Calculated properties

CaCrTi(PO4)3 (R3c) / r²SCAN+U / mean Ca Bader volume 13.2 Å^3 / mean Cr Bader volume 7.5 Å^3 / mean Ti Bader volume 6.8 Å^3 / mean P Bader volume 2.8 Å^3 / mean O Bader volume 15.8 Å^3
Y-Pt-Au-Zn compound Y3Pt2AuZn3 (P-62m) / r²SCAN / hyperbolic bandwidth 0.00 eV / average imaginary part of the interband relative permittivity (800–2500 nm) 40
rubidium silver magnesium fluoride RbAgMg2F6 (P4/mmm) / r²SCAN / avg. Bader charge (Rb) 0.89 e / avg. Bader charge (Ag) 0.81 e / avg. Bader charge (Mg) 1.79 e / avg. Bader charge (F) -0.88 e
Cu2ZnSiTe2S2 (C2) / r²SCAN / elastic stiffness C46 2.6 GPa
PrSCl (P21/c) / r²SCAN+rVV10 / formation enthalpy -2.55 eV/atom
lanthanum niobate (I41/amd) / r²SCAN / electron density-of-states effective mass 1.2 mₑ / effective density of states in the conduction band at room temperature 3.2e+19 per cm³ / energy difference between the first and second conduction bands 0.24 eV / hole effective mass m_p* 2.1 mₑ / density of states effective mass of holes 7.7 mₑ / effective density of states in the valence band at room temperature 5.4e+20 per cm³
titanium rhodium silicide Ti3RhSi3 (Cmcm) / r²SCAN / density of states at the Fermi energy 0.45 per eV per atom
La-Ru-Zn compound La2RuZn16 (R3m) / r²SCAN / avg. Bader charge (La) 1.41 e / avg. Bader charge (Ru) -0.69 e / avg. Bader charge (Zn) -0.13 e